Calculated properties

[the study of adsorption in HSE06+D4 (starting from r2SCAN's structures)] NaLaTiO4 [P4/nmm], (001) surface: adsorption energy of OH by HSE06+D4 = 2.327 eV
[the study of adsorption in HSE06+D4 (starting from r2SCAN's structures)] (010) monoclinic zinc tungstate surface: adsorption energy of OH by HSE06+D4 = 2.37 eV
[the study of adsorption in HSE06+D4 (starting from r2SCAN+rVV10's structures)] (0001) In3Se4 surface [R-3m, rhombohedral]: adsorption energy of OH by HSE06+D4 = 0.93 eV
[the study of adsorption in HSE06+D4 (starting from r2SCAN's structures)] NaBi2FeO6 [P21], (102) surface, slab: large: adsorption energy of OH by HSE06+D4 = 1.25 eV
[the study of adsorption in HSE06+D4 (starting from r2SCAN's structures)] spinel ZnIn2O4 [Fd-3m], (100) surface: adsorption energy of OH by HSE06+D4 = 1.58 eV
[the study of adsorption in HSE06+D4 (starting from r2SCAN's structures)] (001) ZrCuGeAs surface [P4/nmm, tetragonal]: adsorption energy of OH by HSE06+D4 = -0.289 eV
[the study of adsorption in HSE06+D4 (starting from r2SCAN's structures)] (001) NiVO4 surface [C2/m, monoclinic]: adsorption energy of OH by HSE06+D4 = 2.387 eV
[the study of adsorption in HSE06+D4 (starting from r2SCAN's structures)] (100) Pr2VSbO8 surface [I-4m2, tetragonal]: adsorption energy of OH by HSE06+D4 = 2.11 eV
[the study of adsorption in HSE06+D4 (starting from r2SCAN's structures)] (100) orthorhombic aluminum molybdate surface: adsorption energy of OH by HSE06+D4 = 2.24 eV
[the study of adsorption in HSE06+D4 (starting from r2SCAN's structures)] Ca2Pt8P [Amm2], (151) surface (remark: on one of two sides that nearly tie): adsorption energy of OH by HSE06+D4 = -0.51 eV
[the study of adsorption in HSE06+D4 (starting from r2SCAN's structures)] (210) LaZn11 surface [I4_1/amd, tetragonal]: adsorption energy of OH by HSE06+D4 = -1.05 eV, adsorption energy of Cl by HSE06+D4 = -1.92 eV, adsorption energy of Cl less that of OH by HSE06+D4 = -0.87 eV
[the study of adsorption in HSE06+D4 (starting from r2SCAN's structures)] PrNi3Sb2 [C2/m], (100) surface: adsorption energy of OH by HSE06+D4 = -1.46 eV, adsorption energy of Cl by HSE06+D4 = -2.40 eV, adsorption energy of Cl less that of OH by HSE06+D4 = -0.94 eV
[the study of adsorption in HSE06+D4 (starting from r2SCAN's structures)] NiSnO3 (nickel stannate) [R-3, rhombohedral], (0001) facet: adsorption energy of OH by HSE06+D4 = 1.39 eV
[the study of adsorption in HSE06+D4 (starting from r2SCAN's structures)] (100) beta-gallium oxide surface: adsorption energy of OH by HSE06+D4 = 2.33 eV
[the study of adsorption in HSE06+D4 (starting from r2SCAN's structures)] (0001) La6MoO12 surface [R-3, rhombohedral]: adsorption energy of OH by HSE06+D4 = 1.11 eV
[the study of adsorption in HSE06+D4 (starting from r2SCAN's structures)] (102) CaPd4P3 surface [P4/mmm, tetragonal]: adsorption energy of OH by HSE06+D4 = -0.73 eV, adsorption energy of O by HSE06+D4 = -1.28 eV, adsorption energy of O less that of OH by HSE06+D4 = -0.55 eV
[the study of adsorption in HSE06+D4 (starting from r2SCAN+rVV10's structures)] (10-10) Ta3Se4 surface [P6_3/m, hexagonal]: adsorption energy of OH by HSE06+D4 = -2.62 eV, adsorption energy of O by HSE06+D4 = -2.67 eV, adsorption energy of O less that of OH by HSE06+D4 = -0.05 eV
[the study of adsorption in HSE06+D4 (starting from r2SCAN's structures)] (100) Tl2GeO3 surface [Cmc2_1, orthorhombic]: adsorption energy of OH by HSE06+D4 = 1.85 eV
[the study of adsorption in HSE06+D4 (starting from r2SCAN's structures)] (001) natisite-type Na2TiGeO5 surface (remark: at this coverage): adsorption energy of OH by HSE06+D4 = 2.632 eV
[the study of adsorption in HSE06+D4 (starting from r2SCAN's structures)] KNbO3 [Amm2], (100) surface: adsorption energy of OH by HSE06+D4 = 1.33 eV
[the study of adsorption in HSE06+D4 (starting from r2SCAN's structures)] (001) NaCr3O8 surface [C2/m, monoclinic]: adsorption energy of OH by HSE06+D4 = 2.49 eV
[the study of adsorption in HSE06+D4 (starting from r2SCAN's structures)] (100) orthorhombic indium tungstate surface: adsorption energy of OH by HSE06+D4 = 2.30 eV
[the study of adsorption in HSE06+D4 (starting from r2SCAN's structures)] Co3MnO8 [P63mc], (10-10) surface: adsorption energy of OH by HSE06+D4 = 1.30 eV
[the study of adsorption in HSE06+D4 (starting from r2SCAN's structures)] (10-1) Mg3Ni3MnO8 surface [C2/m, monoclinic], slab: large: adsorption energy of OH by HSE06+D4 = -0.61 eV